Q: What does r²SCAN give for the (010) surface of Ta₂HfC₃ (Immm, #71) (9.0 Å slab)?
A: The mean distance to the closest neighbouring atom is 2.168 Å, the slab thickness between the outermost nuclei is 6.825 Å and the shortest interatomic distance d_min is 2.057 Å.

Q: What does PBE give for Cu₂TiMg (P4/mmm, #123)?
A: The average volume per atom is 15.2 Å³/atom.

Task: estimate the PET-MAD-S 1.6 (machine-learned potential) result for AuCdSn2 (P-3m1).
Answer: lowest zone-center optical phonon frequency (negative if imaginary) 39.05 1/cm

Q: What does PBEsol give for Se replacing Cl (Se_Cl) in a sheet of VOCl (25% Se doping) (remark: doubtful)?
A: The WF is 5.28 eV.

Q: What does PBE give for the (010) surface of ScKBr₄ (Cmmm, #65) (10.6 Å slab)?
A: The E_surf is 0.02 J m⁻².

Q: What does PBE give for a neutral Cs vacancy in CsHg2 (Fd-3m) (24-atom cell) (remark: doubtful)?
A: The electronic DOS in a window of about ±0.4 eV centered on the Fermi energy is 0.636 states/eV per atom.

Q: What does HSE06 give for the (110) surface of 3C-AlN (6.2 Å slab)?
A: The CBM depth below vacuum is 2.90 eV.
When AlN (P63mc) is measured, the electron affinity is 1.9 eV.

Task: estimate the r²SCAN result for NbYO₄ (P2/c, #13).
Answer: conduction-band effective mass 1.99 m_0

Q: What does PBE give for a neutral In vacancy defect (VIn) (site 2 of 2) in GaInTe₂ (P2/m, #10) (24-atom supercell)?
A: The mean outward relaxation of the nearest neighbours around the defect is 0.065 Å and the max. displacement of host atoms is 0.260 Å.

Task: estimate the PET-MAD-S 1.6 (machine-learned potential) result for the (101̄1) surface of C (R3̄, #148) (10.2 Å film with H-terminated surfaces).
Answer: surface energy referenced to the bulk and molecular H₂ -1.674 J m⁻²

Q: What does PET-OMat-S+D3(BJ) (machine-learned potential) give for a two-dimensional crystal of SnGeSb₄Se₈ (Cm, #8) (number of layers: 2)?
A: The energy of cleavage is 0.44 J m⁻².

Task: estimate the PBE+D3 result for ZB InP.
Answer: calculated energy gap 0.59 eV
Measurements on InP (F-43m) find a band gap of 1.35 eV (sphalerite, at Γ).